Calculated properties

compound & case & functional & remark & distance from the attacked Ga to the leaving O [Å] & distance from the attacked Ga to the molecule's F [Å] & distance from the molecule's F to the transferred H [Å] & distance from the leaving O to the transferred H [Å] \\
\hline
Ga$_2$O$_3$ with an amorphous structure & reaction Ga-O + HF → Ga-F + H-O of one molecule with one Ga-O bond, product structure, from one representative bond of length 1.9 Å between the attacked Ga (bound to 4 O) and the departing O (bound to 3 Ga, at 101° and 137° to the bond) & r2SCAN+rVV10 & a learned potential made the glass; other bonds change too; the molecule falls apart with no barrier & 3.18 & 2.05 & 2.23 & 1.00 \\